Task: estimate the r2SCAN+rVV10 result for a Pca2_1 ZrO₂ (001) slab in vacuum (6 cation layers) (polar c axis, 1×2 cell, 2 OH⁻ on the P+ face and 2 H⁺ on the P− face, 2 Ga_Zr + 1 V_O per 53 Å² cell, Ga in the outermost cation layer of the P− face) (remark: this method missed its lab check; the doped film is only metastable with the dopants in the middle; includes a rearrangement of a face with the dopants in the middle).
Answer: Ga segregation energy relative to the film center, negative when favorable -0.812 eV per Ga

Q: What does r2SCAN on r2SCAN+rVV10 geometries give for a free-standing (110) film of 6 cation layers cut from rutile (P42/mnm) TiO2 (2×1 cell, bare, doped with 2 Ga for Ti and 1 O vacancy per 38 Å² cell, dopants in the second cation layer) (remark: the same calculation in r2SCAN+rVV10 missed its lab check)?
A: The Ga segregation energy relative to the film center, negative when favorable is 0.050 eV per Ga.